HSE run on ordered Hf0.25Zr0.75O2 in I-42m, tetragonal (remark: doubtful: it includes the strain energy of another functional's geometry) finished: energy of mixing from HfO2 and ZrO2 in the P42/nmc structure = 0.661 meV/atom
PET-MAD-S 1.6 (machine-learned potential) run on ordered Hf0.5Zr0.5O2 in I4_1/a, tetragonal finished: energy of mixing from HfO2 and ZrO2 in the P42/nmc structure = -0.775 meV/atom